Al2Au4MnMg (#166) / r²SCAN / elastic modulus c11: 185 GPa / elastic modulus c12: 100 GPa / elastic modulus c13: 85.1 GPa / elastic modulus c33: 202 GPa / elastic modulus c44: 28.6 GPa / elastic modulus c14: -19.7 GPa
Zr2Ru6C (Fm-3m) / r²SCAN / elastic modulus c11: 375 GPa / elastic modulus c12: 203 GPa / elastic modulus c44: 152 GPa
Sb2AsS2 (C2/m) / r2SCAN+rVV10 / elastic modulus c11: 59.6 GPa / elastic modulus c12: 15.8 GPa / elastic modulus c13: 7.1 GPa / elastic modulus c22: 97.4 GPa / elastic modulus c23: 34.2 GPa / elastic modulus c33: 54.1 GPa
Ta4AlS8 (#194) / r²SCAN / elastic modulus c11: 229 GPa / elastic modulus c12: 62.1 GPa / elastic modulus c13: 41.5 GPa / elastic modulus c33: 137 GPa / elastic modulus c44: 50.4 GPa
stannite-type CdCu2SiTe4 / r2SCAN+rVV10 / elastic modulus c11: 77.6 GPa / elastic modulus c12: 47.1 GPa / elastic modulus c13: 46.9 GPa / elastic modulus c33: 73.7 GPa / elastic modulus c44: 32.5 GPa / elastic modulus c66: 33.1 GPa
FeZrB4 (#65) / r²SCAN / elastic modulus c11: 616 GPa / elastic modulus c12: 94.5 GPa / elastic modulus c13: 78.7 GPa / elastic modulus c22: 569 GPa / elastic modulus c23: 75.5 GPa / elastic modulus c33: 380 GPa
KPrP4O12 (C2/c) / r²SCAN / elastic modulus c11: 76.7 GPa / elastic modulus c12: 0.1 GPa / elastic modulus c13: 11.5 GPa / elastic modulus c22: 52.7 GPa / elastic modulus c23: 21.2 GPa / elastic modulus c33: 83.6 GPa
NbLiRb2S4 (#2) / r2SCAN+rVV10 / elastic modulus c24: 2.6 GPa / elastic modulus c25: -0.3 GPa / elastic modulus c26: 1.9 GPa / elastic modulus c34: -5.5 GPa / elastic modulus c35: 0.0 GPa / elastic modulus c36: -0.4 GPa
Ga4La (#139) / r²SCAN / elastic modulus c11: 77.9 GPa / elastic modulus c12: 73.4 GPa / elastic modulus c13: 59.4 GPa / elastic modulus c33: 120 GPa / elastic modulus c44: 53.4 GPa / elastic modulus c66: 33.6 GPa
Ni5LaSi3 (#63) / r²SCAN / elastic modulus c44: 39.7 GPa / elastic modulus c55: 98.4 GPa / elastic modulus c66: 80.6 GPa
BaY2CuO5 (Pnma) / r²SCAN / elastic modulus c44: 59.4 GPa / elastic modulus c55: 90.5 GPa / elastic modulus c66: 54.4 GPa
Zr3Mn8Al (P3m1) / r²SCAN / elastic modulus c11: 171 GPa / elastic modulus c12: 28.1 GPa / elastic modulus c13: 28.2 GPa / elastic modulus c33: 186 GPa / elastic modulus c44: 58.2 GPa / elastic modulus c14: 1.6 GPa
TlInP2Se6 (P-1) / r2SCAN+rVV10 / elastic modulus c45: 2.9 GPa / elastic modulus c46: 1.2 GPa / elastic modulus c56: -1.3 GPa
In4Au2Sr3 (#12) / r²SCAN / elastic modulus c44: 31.1 GPa / elastic modulus c55: 24.2 GPa / elastic modulus c66: 28.5 GPa / elastic modulus c15: -5.6 GPa / elastic modulus c25: -5.7 GPa / elastic modulus c35: -12.2 GPa
TaBa2N3 (#63) / r²SCAN / elastic modulus c44: 46.1 GPa / elastic modulus c55: 22.0 GPa / elastic modulus c66: 15.8 GPa
BaSc2S4 (Pnma) / r²SCAN / elastic modulus c44: 47.5 GPa / elastic modulus c55: 37.8 GPa / elastic modulus c66: 41.8 GPa
Rh3B (#63) / r²SCAN / elastic modulus c44: 71.3 GPa / elastic modulus c55: 91.5 GPa / elastic modulus c66: 75.6 GPa
GaInBa2S5 (#36) / r2SCAN+rVV10 / elastic modulus c11: 93.6 GPa / elastic modulus c12: 39.7 GPa / elastic modulus c13: 28.6 GPa / elastic modulus c22: 55.0 GPa / elastic modulus c23: 45.0 GPa / elastic modulus c33: 63.7 GPa
Mn3Ti2Si (#194) / r²SCAN / elastic modulus c11: 255 GPa / elastic modulus c12: 40.8 GPa / elastic modulus c13: 25.8 GPa / elastic modulus c33: 269 GPa / elastic modulus c44: 95.2 GPa
Sr3Ta2O7 (I4/mmm) / r²SCAN / elastic modulus c11: 346 GPa / elastic modulus c12: 74.0 GPa / elastic modulus c13: 88.4 GPa / elastic modulus c33: 288 GPa / elastic modulus c44: 58.5 GPa / elastic modulus c66: 53.3 GPa
Ga4PtRhSc2 (#38) / r²SCAN / elastic modulus c11: 145 GPa / elastic modulus c12: 118 GPa / elastic modulus c13: 91.9 GPa / elastic modulus c22: 206 GPa / elastic modulus c23: 94.7 GPa / elastic modulus c33: 201 GPa
SnAg2BaSe2S2 (#5) / r2SCAN+rVV10 / elastic modulus c11: 60.9 GPa / elastic modulus c12: 31.5 GPa / elastic modulus c13: 34.2 GPa / elastic modulus c22: 51.1 GPa / elastic modulus c23: 33.6 GPa / elastic modulus c33: 72.6 GPa
Ti2Se (#12) / r²SCAN / elastic modulus c11: 138 GPa / elastic modulus c12: 56.0 GPa / elastic modulus c13: 38.4 GPa / elastic modulus c22: 150 GPa / elastic modulus c23: 59.7 GPa / elastic modulus c33: 144 GPa
AuPF6 (#225) / r²SCAN (remark: elastically unstable) / elastic modulus c11: 33.9 GPa / elastic modulus c12: 29.9 GPa / elastic modulus c44: -0.9 GPa
triclinic Mo4K2O13 / r²SCAN / elastic modulus c45: -3.9 GPa / elastic modulus c46: -4.1 GPa / elastic modulus c56: 3.0 GPa
K2FeO4 (potassium ferrate) (#62) / r2SCAN+U / elastic modulus c11: 61.3 GPa / elastic modulus c12: 23.2 GPa / elastic modulus c13: 21.1 GPa / elastic modulus c22: 49.0 GPa / elastic modulus c23: 17.1 GPa / elastic modulus c33: 53.1 GPa
Al2Pd3Sc (#123) / r²SCAN / elastic modulus c11: 175 GPa / elastic modulus c12: 147 GPa / elastic modulus c13: 114 GPa / elastic modulus c33: 248 GPa / elastic modulus c44: 71.1 GPa / elastic modulus c66: 72.9 GPa
MnMgP4O12 (#15) / r2SCAN+U / elastic modulus c11: 87.0 GPa / elastic modulus c12: 34.5 GPa / elastic modulus c13: 39.0 GPa / elastic modulus c22: 134 GPa / elastic modulus c23: 61.9 GPa / elastic modulus c33: 111 GPa
MoGa2CaO6 (#15) / r2SCAN+U / elastic modulus c46: 1.4 GPa
AgPd6Ti (#123) / r²SCAN / elastic modulus c11: 205 GPa / elastic modulus c12: 161 GPa / elastic modulus c13: 151 GPa / elastic modulus c33: 216 GPa / elastic modulus c44: 82.6 GPa / elastic modulus c66: 95.1 GPa
Zr4SiN2 (#63) / r²SCAN / elastic modulus c11: 306 GPa / elastic modulus c12: 127 GPa / elastic modulus c13: 116 GPa / elastic modulus c22: 282 GPa / elastic modulus c23: 135 GPa / elastic modulus c33: 319 GPa
UTeO6 (#14) / r²SCAN / elastic modulus c44: 33.6 GPa / elastic modulus c55: 37.8 GPa / elastic modulus c66: 127 GPa / elastic modulus c15: 2.6 GPa / elastic modulus c25: 2.0 GPa / elastic modulus c35: -3.4 GPa